Simulation summary

Calculations on CaCrP2O7 in P21/c with r2SCAN+U shifted to the HSE06 gap yield a refractive index at 589 nm (perpendicular to the ab plane) of 1.65, a refractive index at 589 nm (along a) of 1.67 and a refractive index at 589 nm (along b) of 1.67. With r2SCAN shifted to the HSE06 gap, we obtain for CuF3 in P6322 a refractive index at 589 nm (across c) of 2.15 and a refractive index at 589 nm (along c) of 2.24. Calculations on CuMnInSe3 in Cm with r2SCAN+rVV10 shifted to the HSE06 gap yield a refractive index at 589 nm (nearly perpendicular to the ac plane) of 3.10, a refractive index at 589 nm (at 24° from a) of 3.15 and a refractive index at 589 nm (at 50° from c) of 3.18. Calculations on CrTa2O5N in P2_1 with r2SCAN+U shifted to the HSE06 gap yield a refractive index at 589 nm (along a) of 2.42, a refractive index at 589 nm (along b) of 2.50 and a refractive index at 589 nm (along c) of 2.53. Calculations on SrY2S4 in Cmcm with r2SCAN+rVV10 shifted to the HSE06 gap yield a refractive index at 589 nm (along a) of 2.48, a refractive index at 589 nm (along b) of 2.46 and a refractive index at 589 nm (along c) of 2.44. With r2SCAN+U shifted to the HSE06 gap, we obtain for BaV2F8 in C2/m a refractive index at 589 nm (at 8° from a) of 1.55, a refractive index at 589 nm (nearly perpendicular to the ab plane) of 1.56 and a refractive index at 589 nm (along b) of 1.63. With r2SCAN shifted to the HSE06 gap, we obtain for CaZnHf2N4 in Cmcm a refractive index at 589 nm (along a) of 3.17, a refractive index at 589 nm (along b) of 3.02 and a refractive index at 589 nm (along c) of 2.78. Calculations on BaCa2P2 in P-3m1 with r2SCAN+rVV10 shifted to the HSE06 gap yield a refractive index at 589 nm (across c) of 2.87 and a refractive index at 589 nm (along c) of 2.82. Calculations on Bi5O7Br in Cmce with r2SCAN+rVV10 shifted to the HSE06 gap yield a refractive index at 589 nm (along a) of 2.35, a refractive index at 589 nm (along b) of 2.36 and a refractive index at 589 nm (along c) of 2.33. Calculations on FrPH4 in Cmcm with r2SCAN shifted to the HSE06 gap yield a refractive index at 589 nm (along a) of 1.71, a refractive index at 589 nm (along b) of 1.71 and a refractive index at 589 nm (along c) of 1.83. Calculations on RaAmF5 in C2/c with r2SCAN shifted to the HSE06 gap yield a refractive index at 589 nm (at 33° from c) of 1.57, a refractive index at 589 nm (along b) of 1.58 and a refractive index at 589 nm (at 36° from a) of 1.58. With r2SCAN+rVV10 shifted to the HSE06 gap, we obtain for K2In2Sb2O in C2/m a refractive index at 589 nm (at 18° from a) of 3.00, a refractive index at 589 nm (at 13° from c) of 3.70 and a refractive index at 589 nm (along b) of 4.39. Calculations on SnN2F4 in P-1 with r2SCAN+rVV10 shifted to the HSE06 gap yield a refractive index at 589 nm (at 16° from c) of 1.40, a refractive index at 589 nm (at 20° from a) of 1.43 and a refractive index at 589 nm (at 23° from b) of 1.53. Calculations on Li2Cu2ThSe4 in C2/m with r2SCAN shifted to the HSE06 gap yield a refractive index at 589 nm (at 18° from a) of 2.77, a refractive index at 589 nm (along b) of 2.90 and a refractive index at 589 nm (at 49° from c) of 3.04. With r2SCAN+rVV10 shifted to the HSE06 gap, we obtain for C26H34Cl2N6O4 in P-1 a refractive index at 589 nm (at 25° from a) of 1.55, a refractive index at 589 nm (at 44° from c) of 1.93 and a refractive index at 589 nm (nearly perpendicular to the ac plane) of 2.13. With r2SCAN shifted to the HSE06 gap, we obtain for Tl2Cu2NpS4 in C2/m a refractive index at 589 nm (along b) of 3.28, a refractive index at 589 nm (at 4° from c) of 3.36 and a refractive index at 589 nm (nearly perpendicular to the bc plane) of 4.11.